{"compound": "amorphous Ge44As26Se20Te10", "method": "r2SCAN with HSE06's shift", "remark": "a learned potential made the glass; this method failed a lab check: Tauc gap, between like materials", "calculated optical gap E_opt from Tauc extrapolation [eV]": 0.449}
{"compound": "amorphous Sb56Te28Se16 (at.%)", "method": "r2SCAN with HSE06's shift", "remark": "a learned potential made the glass; this method failed a lab check: Tauc gap, between like materials", "calculated optical gap E_opt from Tauc extrapolation [eV]": 0.439}
{"compound": "amorphous (SiO2)0.586(SrO)0.366(P2O5)0.047", "method": "r2SCAN with HSE06's shift", "remark": "a learned potential made the glass", "calculated optical gap E_opt from Tauc extrapolation [eV]": 6.381, "n at 633 nm": 1.586}
{"compound": "amorphous (Al2O3)0.471(HfO2)0.529", "method": "r2SCAN with HSE06's shift", "remark": "a learned potential made the glass", "calculated optical gap E_opt from Tauc extrapolation [eV]": 5.910, "n at 633 nm": 1.853}
{"compound": "amorphous Hf0.37Si0.37Zr0.26O1.825N0.117", "method": "r2SCAN with HSE06's shift", "remark": "a learned potential made the glass", "calculated optical gap E_opt from Tauc extrapolation [eV]": 4.695, "n at 633 nm": 1.936}
{"compound": "amorphous La53Ti33Si14 oxide", "method": "r2SCAN with HSE06's shift", "remark": "a learned potential made the glass", "calculated optical gap E_opt from Tauc extrapolation [eV]": 4.655, "n at 633 nm": 2.050}
{"compound": "amorphous Zr63Y37 oxide", "method": "r2SCAN with HSE06's shift", "remark": "a learned potential made the glass", "calculated optical gap E_opt from Tauc extrapolation [eV]": 5.249, "n at 633 nm": 2.112}
{"compound": "amorphous Si0.77Mg0.23O0.83N0.626", "method": "r2SCAN with HSE06's shift", "remark": "a learned potential made the glass", "calculated optical gap E_opt from Tauc extrapolation [eV]": 5.280, "n at 633 nm": 1.772}